Calculated properties

the bands' velocities (r²SCAN, with PBEsol's spin-orbit correction) gives Ta3W intermetallic (Immm) an ωp (r2SCAN + SOC correction, if any) of 6.52 eV.
the bands' velocities (r²SCAN, with PBEsol's spin-orbit correction) gives the yttrium tin nitride Y4SnN3 (P63/mmc) an ωp (r2SCAN + SOC correction, if any) of 3.30 eV.